First-principles data

Cs<sub>2</sub>PtS<sub>2</sub> (Immm) | AMSET without the carriers' screening of phonons (r2SCAN's bands fitted to HSE06's, with spin-orbit coupling) | electron mobility at 600 K (AMSET): 2 cm² V⁻¹ s⁻¹ | AMSET-calculated power factor (PF) at 600 K, maximised over electron concentration: 10.6 μW/(cm K²) | Seebeck coefficient calculated with AMSET at 600 K and an electron concentration of 10¹⁹ cm⁻³: -574 μV/K | maximum n-type thermoelectric figure of merit at 600 K for an assumed κ<sub>L</sub>: 0.49 | electron mobility μ<sub>e</sub> at 600 K along the second-highest-mobility axis (AMSET): 1 cm² V⁻¹ s⁻¹ | 1/τ<sub>POP</sub> (electrons, pure crystal, 600 K): 561.3 per ps
Ba<sub>3</sub>ZnO<sub>4</sub> (Pnma) | r2SCANh | calculated band gap: 4.28 eV